Calculated properties

PBEsol on r2SCAN geometries predicts that P on Ru's site at the top of the slip by 1/3[-12-10] on (10-10) in Ru (space group P63/mmc) (remark: not checked against measurements; the reference site may not be converged) has a segregation energy (on the site nearest the fault plane, negative if bound) of -0.585 eV and a segregation energy (on the lowest site near the fault, negative if bound) of -0.949 eV.